Simulation summary

According to MS2, NiIr (No. 227) has a computed band gap E_g of 0.00 eV.

According to PBEsol, ordered Mg0.5Cd0.25Zn0.25O (No. 156) (+1% biaxial strain parallel to (11-20)) has a lattice constant a of 3.339 Å, a c-axis length of 10.86 Å, a density of 4.648 g/cc, an average nearest-neighbor distance of 1.998 Å, a shortest center-to-vertex distance in the O coordination polyhedron of 1.962 Å and a longest center-to-vertex distance in the O coordination polyhedron of 2.211 Å.

At the LDA level, TaTiSi4 (No. 38) (in the ZrTiSi4 lattice) shows an electronic density of states near the Fermi level (within about 0.2 eV) of 0.487 states/eV per atom.

At the BLYP level, InGaAlSb3 (P3m1) shows a computed band gap E_g of 0.00 eV.